Simulation summary

formula, system, functional, remark, transition level above valence band of monoclinic HfO2 (+2/+1) [eV]
V_O–H complex near the m-HfO2(001)/a-SiO2 interface, "within monoclinic HfO2, 0.7 Å away from interface no. 1", r²SCAN, one site in one model; a metastable level in HSE06; the passivant doesn't stay bonded at the defect; a nearby site is lower; a lower state of another sort isn't counted; its depth differs with its charge; the same calculation in HSE06 missed its lab check, 0.52